Computed values

Calculations on an Al dopant on a Sn site (Al_Sn) (5-fold site) in Sr2Rh4Sn3Sb in C222 (1 in 9) with r²SCAN yield a substitutional energy of -0.15 eV.
Calculations on a Ru dopant on a Rh site (Ru_Rh) (site 1 of 4) in Mg2Rh9Zn in P4/mmm (1 in 36) with PET-MAD-S 1.6 (machine-learned potential) yield a substitutional energy of 0.53 eV.
With r²SCAN, we obtain for an As dopant on a N site (As_N) (next to 1 Hf, 4 Nb and 1 Ti) in HfTi2NbN4 in P4mm (1 in 16) (remark: doubtful) a substitutional energy of 4.07 eV.
With r²SCAN+D3(BJ), we obtain for a Te dopant on an As site (Te_As) in In3AlN3As in Pm (1 in 4) a substitutional energy of 0.90 eV.
Calculations on Sc substituting for Zr in ZrTe in P-6m2 (1 in 18) with PET-MAD-S 1.6 (machine-learned potential) yield a substitutional energy of -0.57 eV.
With HSE, we obtain for a Cl dopant on an O site (Cl_O) in CaCu6O8 in Fm-3m (1 in 32) a substitutional energy of 1.15 eV.
Calculations on a Se dopant on a W site (Se_W) in Ba3W2O9 in R-3c (1 in 4) with r²SCAN+rVV10 yield a substitutional energy of 6.97 eV.
With HSE, we obtain for Ni substituting for Si (next to 3 Hf and 6 Pt) in Hf3Pt4Si4 in C2/m (1 in 12) a substitutional energy of 1.63 eV.